reaction Ir(EtCp)(cod)* + O* → Ir(cyclo[CCH2CH2CHCHCH2CH2CH])(EtCp)* + OH* on Ir(111) precovered with 5.0 O per nm², 1.61 nm² cell, cod: 1,5-cyclooctadiene by harmonic transition-state theory on optB88-vdW//rev-vdW-DF2 (remark: the same calculation in rev-vdW-DF2 missed its lab check on clean surfaces' barriers; a lower path, on which other bonds change too, may exist; only an estimate, as no saddle converged; may be too fast, as any rise to the separated fragments isn't counted) → log10 of the forward rate constant in s⁻¹ (200 °C, per site at unit coverages) 3.9, log10 of the forward rate constant in s⁻¹ (300 °C, per site at unit coverages) 5.5, log10 of the forward rate constant in s⁻¹ (400 °C, per site at unit coverages) 6.5
elementary reaction Al(CH₃)₂Cl(ads) + ZrI₄(ads) → Al(CH₃)₂ClI(ads) + ZrI₃(ads) on the Al-terminated (110) surface of ZrAl₃ (D0_23) by harmonic transition-state theory on rev-vdW-DF2 (remark: this method missed its lab check on barriers; only an estimate, as no saddle converged) → log10 of the forward rate constant in s⁻¹ (200 °C, per site at unit coverages) 2.1, log10 of the forward rate constant in s⁻¹ (300 °C, per site at unit coverages) 4.1, log10 of the forward rate constant in s⁻¹ (400 °C, per site at unit coverages) 5.5, log10 of the backward rate constant in s⁻¹ (300 °C, per site at unit coverages) 8.6
the reaction RuCp2* → Ru(cyclo[CCHCHCHCH])(Cp)* + H* on Ru(0001) precovered with 3.8 CO per nm², 1.59 nm² cell by harmonic transition-state theory on r²SCAN+rVV10//rev-vdW-DF2 (remark: the same calculation in rev-vdW-DF2 missed its lab check on clean surfaces' barriers; may be too fast, as any rise to the separated fragments isn't counted) → log10 of the forward rate constant in s⁻¹ (200 °C) 10.4, log10 of the forward rate constant in s⁻¹ (300 °C) 10.9, log10 of the forward rate constant in s⁻¹ (400 °C) 11.2
the reaction NH3* → NH2* + H* on Mo(321) precovered with 10.8 F per nm², 1.11 nm² cell by harmonic transition-state theory on optB88-vdW//rev-vdW-DF2 (remark: the same calculation in rev-vdW-DF2 missed its lab check on clean surfaces' barriers) → log10 of the forward rate constant in s⁻¹ (200 °C) 2.1, log10 of the forward rate constant in s⁻¹ (300 °C) 3.8, log10 of the forward rate constant in s⁻¹ (400 °C) 5.1, log10 of the backward rate constant in s⁻¹ (300 °C, per site at unit coverages) 2.7
bond scission of adsorbed CH₂CH(CH₂)O that gives CH₂CH(CH)O* and H* on rhodium (100) by harmonic transition-state theory on optB88-vdW//rev-vdW-DF2 (remark: the same calculation in rev-vdW-DF2 missed its lab check on barriers) → log10 of the forward rate constant in s⁻¹ (200 °C) 6.2, log10 of the forward rate constant in s⁻¹ (300 °C) 7.4, log10 of the forward rate constant in s⁻¹ (400 °C) 8.3, log10 of the backward rate constant in s⁻¹ (300 °C, per site at unit coverages) 7.8
transfer of one fluorine atom from adsorbed Al(CH₃CH(CH₂)CH₃)F₂ to the Al/Ru-terminated RuAl(110) surface leaving adsorbed Al(CH₃CH(CH₂)CH₃)F by harmonic transition-state theory on rev-vdW-DF2 (remark: this method missed its lab check on barriers) → log10 of the forward rate constant in s⁻¹ (200 °C) 7.1, log10 of the forward rate constant in s⁻¹ (300 °C) 8.2, log10 of the forward rate constant in s⁻¹ (400 °C) 8.9, log10 of the reaction probability per collision from the gas (300 °C) 0.0
the reaction Ni(EtCp)2* + H* → Ni(EtCp)* + EtCpH* on Al-terminated NiAl(100), EtCpH: 1-ethylcyclopentadiene by harmonic transition-state theory on optB88-vdW//rev-vdW-DF2 (remark: the same calculation in rev-vdW-DF2 missed its lab check on barriers; the path may rise further; only an estimate, as no saddle converged) → log10 of the forward rate constant in s⁻¹ (200 °C, per site at unit coverages) 1.3, log10 of the forward rate constant in s⁻¹ (300 °C, per site at unit coverages) 3.5, log10 of the forward rate constant in s⁻¹ (400 °C, per site at unit coverages) 5.1, log10 of the backward rate constant in s⁻¹ (300 °C, per site at unit coverages) -24.0
dissociation of adsorbed MoCl₄ into adsorbed MoCl₃ and Cl on H-covered, Si-terminated tetragonal MoSi₂(112) (7.3 H nm⁻²), 1.24 nm² cell by harmonic transition-state theory on rev-vdW-DF2 (remark: this method missed its lab check on clean surfaces' barriers; the layer rearranges into a higher form than its reference, and a lower one may exist; may be too fast, as any rise to the separated fragments isn't counted) → log10 of the forward rate constant in s⁻¹ (200 °C) 10.9, log10 of the forward rate constant in s⁻¹ (300 °C) 11.3, log10 of the forward rate constant in s⁻¹ (400 °C) 11.5, log10 of the reaction probability per collision from the gas (300 °C, if the layer doesn't block it) 0.0